amorphous Zn74Mg15Zr11 oxide by r²SCAN with HSE06's shift (remark: a learned potential made the glass) => refractive index at 633 nm 1.991
amorphous Si94Ca6 oxynitride with 27% N by r2SCAN meta-GGA (remark: a learned potential made the glass) => static dielectric constant 5.36
a-Si0.9Mg0.1O1.05N0.57 by r²SCAN+rVV10 (remark: a learned potential made the glass) => density 2.581 g/cm³, Young's modulus 121 GPa, mean coordination of the cations 4.04, mean bond length 1.719 Å, formation energy -2.19 eV/atom
a-HfO2-Lu2O3-Al2O3 (molar ratio 85.7:9.1:5.1) by r²SCAN+rVV10 (remark: a learned potential made the glass) => density 9.053 g/cm³, Young's modulus 149 GPa, mean coordination of the cations 6.24, mean bond length 2.110 Å, formation energy -3.70 eV/atom